Q: What does DFT-LDA give for Ba2FeNbO6 [P4/mmm] (-3% biaxial strain in the (110) plane) (remark: not the ground state)?
A: The density of states within about 0.2 eV of the Fermi energy is 0.271 states/eV per atom, the DOS spin polarization near EF is -38.29 % and the maximum site-projected spin moment is 2.763 μ_B.

Q: What does optB86b-vdW give for beta-Ge3N4 [P6_3/m] (P63 before optimization)?
A: The computed minimum direct band gap is 2.181 eV.

Task: estimate the GFN1-xTB (tight binding) result for GeSi5C6 [Cm] (on the lattice of PbSi5C6).
Answer: conduction-band effective mass 0.44 m₀

Task: estimate the PET-MAD-S 1.6+D3(BJ) (machine-learned potential) result for LiBiBr4 [R-3m].
Answer: bulk modulus B 31 GPa

Q: What does GGA-PBE give for PdNiSi2 [Pmc2_1]?
A: The V/N is 13.6 Å³ per atom.

Task: estimate the GGA-PBE result for Ni3GeS4O [P-6m2].
Answer: density of states within about 0.2 eV of the Fermi energy 0.695 states/eV per atom

Task: estimate the PW91 result for Sb4GaVO10 [Cm] (remark: doubtful: it includes the strain energy of another functional's geometry).
Answer: E_form -1.61 eV/atom

Task: estimate the GGA-PBE result for Mn3MgLi2O8 [R-3m] ((0001) in-plane biaxial strain of -2.4%).
Answer: V/N 9.7 Å³ per atom

Task: estimate the GGA-PBE result for AlIr2Mg [Fm-3m].
Answer: density of states within about 0.2 eV of the Fermi energy 0.278 states/eV per atom and mean Fermi speed 9.484 10⁵ m/s

Q: What does GGA-PBEsol give for ordered Cs0.75Rb0.25 [Fm-3m] ((111) in-plane biaxial strain of +1%)?
A: The V/N is 103.2 Å³ per atom.

Task: estimate the PW91 result for ordered MgS0.5Se0.5 [F-43m].
Answer: V/N 24.9 Å³ per atom

Q: What does optB88-vdW give for Ti2AuScO6 [I-42m]?
A: The computed minimum direct band gap is 1.158 eV.

Q: What does PW91 give for InMn6Sb [P-6m2] (spin-unpolarized)?
A: The density of states within about 0.2 eV of the Fermi energy is 2.541 states/eV per atom.

Measurements on unstrained MoO3 (Pnma) find a highest zone-centre phonon of 1004 cm⁻¹ (298 K, b_u Mo-O1 stretch, infrared spectroscopy).
Task: estimate the r²SCAN result for MoO3 [Pm-3m] (in the ReO3 lattice) (remark: without LO-TO splitting).
Answer: highest-frequency Γ mode without LO–TO splitting 546 cm^-1

Task: estimate the HSE result for In2YAlN4 [Pm].
Answer: computed minimum direct band gap 1.710 eV

Task: estimate the MACE-MPA-0 (machine-learned potential) result for TiSiC2 [P3m1].
Answer: V/N 11.7 Å³ per atom